| compound | space group | case | theory | remark | minimum Rh–As interatomic distance in charge state 0 [angstrom] | off-center displacement of Rh (charge state 0) [angstrom] |
|---|---|---|---|---|---|---|
| ordered AlSb<sub>0.125</sub>As<sub>0.875</sub> | F-43m, no. 216 | Rh-on-Al substitution (RhAl), ordered alloy, 16e site, first shell of 3 As and 1 Sb atoms, mean neighbour distance 2.49 Å | DFT-r2SCAN | this charge state isn't settled | 2.39 | 0.22 |